YAg16In15Se16S16(20-3) (C2, monoclinic) | r2SCAN meta-GGA | E_surf: 0.40 J/m^2
Sc4AlN3 (P63/mmc, hexagonal) | r2SCAN meta-GGA | shear modulus: 112 GPa | modulus of elasticity in tension: 267 GPa
LiSr24Ca7O32 (R3m) | r2SCAN meta-GGA | calculated density: 4.59 g/cm3 | energy relative to the most stable decomposition products: 52 meV/atom | atomization energy per atom: 5.28 eV per atom | DOS at E_F: 0.33 per eV per atom
Sc2Ni2Ge (C2/c, monoclinic) | r2SCAN meta-GGA | calculated density: 5.96 g/cm3 | energy relative to the most stable decomposition products: 45 meV/atom | atomization energy per atom: 4.91 eV per atom | DOS at E_F: 0.59 per eV per atom
Sr7PbTa16O48 (Cm, monoclinic), start: r²SCAN, carriers: holes | G0W0@r2SCAN, with spin-orbit coupling where it matters, at 300 K | G0W0 hole density-of-states effective mass: 11.02 m_e
Er2Hf2O7 (Fd-3m, cubic) | a fit to the RPA's screening (on r2SCAN's bands) | range-separation parameter of the model dielectric function: 1.43 Å⁻¹
Nd5Bi3 (P63/mcm, hexagonal) | r2SCAN+rVV10 | cell volume per atom: 31.6 Å3/atom
TiCuAl(111) (Amm2, orthorhombic) | r2SCAN meta-GGA | E_surf: 1.97 J/m^2
Zr4NiP (P4/mcc) | r2SCAN meta-GGA | magnetization M: 0.00 Bohr magnetons per atom
W7Mo5 (Cmmm), (120) surface | r2SCAN meta-GGA | E_surf: 3.57 J/m^2
CdZn4Se4S (Imm2, orthorhombic) | a fit to the RPA's screening (on r2SCAN's bands) | range-separation parameter of the model dielectric function: 1.21 Å⁻¹
Heusler ScPt2Al | r2SCAN meta-GGA | compression modulus: 169 GPa
Rb2InGe4As7 (Cm, monoclinic) | HSE06 hybrid DFT | theoretical E_g (direct): 0.12 eV
LaPd6Cu6(100) (Immm, orthorhombic) | r2SCAN meta-GGA | E_surf: 1.59 J/m^2
Sc5O7(10-1) (C2/m, monoclinic) | r2SCAN meta-GGA | E_surf: 1.01 J/m^2
ScCo3Si2 (P6/mmm, hexagonal) | r2SCAN meta-GGA | theoretical electronic band gap: 0.00 eV
Sc3CuAl3Si2(10-10) (P-62m, hexagonal) | the study of adsorption in HSE06 (starting from r2SCAN's structures) | E_ads of CH3 (HSE06): 0.40 eV
Pb2Ti3O8 (C2/m) | HSE06 hybrid DFT | theoretical E_g (direct): 3.34 eV | bandgap calculated with spin–orbit coupling (SOC): 3.05 eV | calculated density: 6.18 g/cm3 | energy relative to the most stable decomposition products: 13 meV/atom
HfVO4(010) (C2/m, monoclinic), on: cation, u: V 0.1 | r2SCAN+U with 0.1 eV on V | adsorption energy E_ads of H2O on a surface metal or metalloid cation: -1.12 eV | adsorption energy E_ads of NH3 on a surface metal or metalloid cation: -1.22 eV | adsorption energy difference (H2O minus NH3) at a metal or metalloid cation site: 0.10 eV
FePd8(301) (I4/mmm, tetragonal) | r2SCAN meta-GGA | E_ad of C using r²SCAN: 2.705 eV | r²SCAN adsorption energy of CH3: 0.67 eV | r²SCAN adsorption energy difference ΔE_C − ΔE_CH3: 2.04 eV
HgZn4TeSe4 (I-4m2, tetragonal) | r2SCAN+rVV10 | cell volume per atom: 24.7 Å3/atom
Ca3Ni8Pt (R-3m, rhombohedral) | r2SCAN meta-GGA | cell volume per atom: 14.6 Å3/atom
ZrV2O7 (Pa-3, cubic), neutral O vacancy defect (Va_{O}), O-rich | r2SCAN meta-GGA | formation enthalpy: 4.94 eV
Ca3MgTe4 (Pm-3m, cubic) | r2SCAN+rVV10 | calculated density: 4.43 g/cm3 | atomization energy per atom: 3.95 eV per atom